{"formula": "LuFeGe₂", "sg": "Cmcm, no. 63", "case": "under biaxial strain of -4.5% in the (001) plane", "xc": "r2SCAN+rVV10", "density of states within about 0.2 eV of the Fermi level [states/eV per atom]": 0.774, "energy relative to the unstrained cell [meV/atom]": 21.06, "mean in-plane stress, positive in tension [GPa]": -5.162}